{"compound": "missing O atom near the interface of amorphous La₂O₃ with amorphous HfO₂", "system": "distance to interface 2 = 5.8 Å, in a-La₂O₃, La coordination number 4", "method": "HISS", "remark": "one site in one model; shallow levels aren't counted; includes a wider rearrangement of the stack; a lower structure may be missing", "q(EF = E_VBM), a-La₂O₃ [e]": 2, "equilibrium charge state at EF = EC in a-La₂O₃ [e]": 0.00}